First-principles data

* MoTiN2 [P63/mmc, no. 194], neutral titanium-on-molybdenum antisite defect, 32-atom cell, from the pure elements: MACE-MPA-0 (machine-learned potential) formation energy -2.11 eV